Calculated properties

Within r2SCAN+rVV10, the (10-11) facet of rhombohedral HfNiSi (R-3m) (d_slab = 7.0 Å) is found to have a surface energy γ of 2.3 J/m^2. The (11-20) facet of rhombohedral Al3As2Ga2Sb3 (R3m) (d_slab = 8.4 Å) was studied in r²SCAN, where its surface energy γ equals 0.6 J/m^2. Within PBEsol, the (001) facet of monoclinic O4TaTi (P2/c) (d_slab = 10.0 Å) (remark: doubtful) is found to have a surface energy γ of 1.4 J/m^2. The (100) facet of orthorhombic Ag2S2SnTe (Cmc21) (d_slab = 18.4 Å) was studied in SevenNet-0 (machine-learned potential), where its surface energy γ equals 0.1 J/m^2.